First-principles data

r2SCAN predicts that Ta11W (Cmmm) (ε_biax = +4.5% in the (001) plane) has a cell length a of 4.869 angstrom, a b of 14.61 angstrom, a c-axis length of 6.223 angstrom, a density of 16.31 g cm⁻³, a ⟨d_NN⟩ of 2.868 angstrom and a shortest W–neighbor distance in the first coordination shell of 2.849 angstrom.
PBEsol predicts that RaCr2Bi2 (I4/mmm) (+1% biaxial strain in the (110) plane) has a cell length a of 4.718 angstrom, a c-axis length of 12.76 angstrom, a density of 8.751 g cm⁻³, a ⟨d_NN⟩ of 2.966 angstrom, a shortest Bi–neighbor distance in the first coordination shell of 2.776 angstrom and a longest Bi–X distance (X = first-shell neighbor) of 2.776 angstrom.